Simulation summary

At the r2SCAN level, amorphous Sb10Se69Te21 (remark: a learned potential made the glass) shows a static dielectric constant of 20.0.
At the r2SCAN level, melt-quenched amorphous silicon aluminum zirconium oxynitride (Si0.38Al0.37Zr0.25O0.726N0.726) (remark: a learned potential made the glass) shows a static dielectric constant of 12.3.